Simulation summary

* W (wolfram) (Pm3̄n, cubic), point defect Pᵢ, under 1 bar of P2, if no compound forms: PBEsol on rescaled r²SCAN geometries (remark: not checked against measurements) log₁₀ solubility of P (P/host atomic ratio) at 100 °C -40.1, log₁₀ solubility of P (P/host atomic ratio) at 400 °C -24.5, log₁₀ solubility of P (P/host atomic ratio) at 800 °C -17.2
* IrSi (Pnma), interstitial P, P takes a site of Si and pushes that atom out, under 1 bar each of PH3 and H2, if no compound forms: r2SCAN (remark: not checked against measurements; the lowest interstitial has a host atom off its site, which may take a high barrier to reach; in the undisturbed crystal it would dissolve less, bind to vacancies more strongly and perhaps move faster) log₁₀ solubility of P (P/host atomic ratio) at 100 °C -25.2, log₁₀ solubility of P (P/host atomic ratio) at 400 °C -13.6, log₁₀ solubility of P (P/host atomic ratio) at 800 °C -8.0